First-principles data

Compound, Space group, System, Method, Remark, Result
the gas-phase protolysis Mo(NH2)2F4 + NH3 → Mo(NH2)3F3 + HF, -, -, CCSD(T)//ωB97X-D3(BJ), "the same calculation in ωB97M-V missed its lab check on activation energies; its basis overbinds saddles with such heavy atoms, so the barrier is probably too low", "activation enthalpy at 298 K (from separated reactants, singlet path) 47.7 kJ/mol"
amorphous In-Ga-Zn oxide (In:Ga:Zn = 10:1:1), -, "O atom (bonded to 2 In and 2 Zn; 3.86 Å from the defect) at interstitial H (charge -1; as H on metal; nearest metals Zn at 1.8 Å, In at 1.9 Å, In at 2.9 Å, In at 3.3 Å and In at 3.4 Å)", LAK on r2SCAN geometries, such values missed their lab check; a learned potential made the glass; the structure isn't a minimum in HSE06; usually not the lowest form at this charge, quadrupole coupling C_Q of ¹⁷O -2.09 MHz
hexagonal gallium nitride, -, "pair made of beryllium at the gallium position and calcium at the gallium position, energetically preferred configuration in each charge state", DFT (r2SCAN), not checked against measurements, transition level above valence band (0/-1) 0.08 eV; pressure coefficient of the transition level's height above the valence band (0/-1) -5 meV/GPa; pressure coefficient of the transition level's depth below the conduction band (0/-1) 41 meV/GPa
B₂H₆ on hydroxylated wz-ZnO(0001) with 5.6 nm⁻² bridging OH, -, "molecular adsorbate, areal density 0.92 nm⁻²", r2SCAN+rVV10, "the slab has an unscreened polarization field; at best metastable, as a reacted form is lower in r2SCAN+rVV10", deformation energy of the surface 0.02 eV; deformation energy of the adsorbate 0.00 eV; interaction energy of the deformed adsorbate and surface -0.43 eV; nonlocal dispersion term of the adsorption energy -0.22 eV
CuAu, P4/mmm, "mode I cleavage on (110), L10-ordered, one face Cu-terminated and the other Au-terminated, cut across a 1.42 Å interplanar gap", DFT (r2SCAN), -, traction (at a rigid opening of 1.05 Å) 14.9 GPa; traction (at a rigid opening of 1.4 Å) 11.4 GPa; traction (at a rigid opening of 1.9 Å) 7.05 GPa; traction (at a rigid opening of 2.6 Å) 3.16 GPa; traction (at a rigid opening of 3.6 Å) 0.83 GPa
"a free-standing (0001) film of 7 cation layers cut from α (corundum, R-3c) Al2O3", -, "indexed on a 4.8 × 4.8 × 13.0 Å cell, 2×2 cell, bare, doped with 2 Ca for Al and 1 O vacancy per 78 Å² cell, dopants in the second cation layer", PBEsol on r2SCAN+rVV10 geometries, not checked against measurements, solution energy (taking up rock-salt CaO and giving off corundum) 1.380 eV per Ca; change on doping in the vacuum-level step (face near the dopants minus far face) -0.26 eV
(100) surface of LiF, -, "ligand transfer F* + BCl3 → Cl* + BFCl2, which hands Cl to a top Li atom (originally bonded to 5 F), surface area of 1.18 nm² per cell", rev-vdW-DF2//r2SCAN+rVV10, r2SCAN+rVV10 missed its lab check on barriers; a lower path may exist; a more strongly bound state lies off this path; the saddle may be that of another motion, "overall barrier (largest rise from any state to a later one, desorption included) 0.48 eV"
"1H-WSe₂ monolayer, free-standing, with two side-by-side Se vacancies in the upper Se plane and one Sc atom", -, "initial adsorption site, atom arriving from below", r2SCAN+rVV10, -, Bader charge of Sc 1.38 e; Hirshfeld moment of Sc 0.78 μB; net spin moment 1 μB; shortest Sc-Se distance 2.52 Å; shortest Sc-W distance 3.22 Å
ligand-exchange pathway from HfF₄ + SiCl(CH₃)₃ to HfClF₃ + SiF(CH₃)₃ in the gas phase, -, -, transition-state theory with Eckart tunneling on ωB97M-V//ωB97X-D3(BJ), not checked against measurements, "log10 of the reaction probability per collision (100 °C, high-pressure limit) -8.8; log10 of the reaction probability per collision (200 °C, high-pressure limit) -8.0; log10 of the reaction probability per collision (300 °C, high-pressure limit) -7.5; log10 of the reaction probability per collision (400 °C, high-pressure limit) -7.1"
"NH₂/NH-terminated β-Si₃N₄(0001) (6.0 and 6.0 nm⁻², respectively)", -, "reaction N-SiH2(NHtBu)* + NH2 → N-SiH(NHtBu)* + NH3 (hydrogen abstraction by a radical; following N-H* + SiH2(NHtBu)2 → N-SiH2(NHtBu)* + tBuNH2; the grafted Si is bonded to one NH of the surface), in-plane supercell area of 1.50 nm²", HSE06-D3(BJ)//r2SCAN+rVV10, not checked against measurements, "activation barrier (from the adsorbed state) 0.09 eV; transition-state energy (relative to the separated reactants) -0.17 eV; reverse barrier (from the adsorbed products) 0.99 eV; overall barrier (largest rise from any state to a later one, desorption included) 0.29 eV"
nickel disilicide, Fm3̄m, "random substitution of silicon by copper, concentration 18% on the silicon sublattice, 12.1 per 100 sites overall", DFT-PBEsol, -, density of states at the Fermi level 0.31 states/(eV atom)
Al4Sb3As, P-43m, "Au on Al's site, an ordered alloy", DD-RSH-CAM, -, zero phonon line (hole capture at charge -2) 0.91 eV; relaxation energy (hole capture at charge -2) 0.12 eV; mean phonon energy (hole capture at charge -2) 27 meV; lower bound on the Huang Rhys factor (hole capture at charge -2) 4.5; classical barrier to nonradiative capture (hole capture at charge -2) 1.28 eV; emission peak if radiative (hole capture at charge -2) 0.79 eV